Simulation summary

We ran r2SCAN+rVV10 on a surface O atom (bonded to 2 Al, and to W of the adsorbate; 0.2 Å above the adsorbate-free surface's top heavy atom) beside reacted WOCl4 (split into Cl2OW (on Al and O) and 2 × Cl (on Al)) on clean α-Al2O3(0001) slab (coverage 0.73 per nm²) (remark: other products may be lower) and found that its shortest O–Al bond length is 1.85 angstrom, its maximum bond distance r_max(O–Al) is 1.94 angstrom and its O–W(ads) bond length is 2.03 angstrom.